## c-BN, Mn on the B site (Mn_B), charge +2, spin 1, about Td symmetry, nucleus: Mn with 4 N at 1.73 Å, part of the defect and with the most spin
r2SCAN on HSE06 geometries results
remark: not checked against measurements
⁵⁵Mn quadrupole coupling constant CQ: 0.00 MHz

## Si2N2O in Cmc21, Mn on Si's site, charge +1, spin 1, about C1 symmetry, nucleus: Mn with 1 O at 1.68 Å and 3 N at 1.75 to 1.76 Å, part of the defect and with the most spin
r2SCAN on HSE06 geometries results
remark: not checked against measurements
⁵⁵Mn quadrupole coupling constant CQ: 17.4 MHz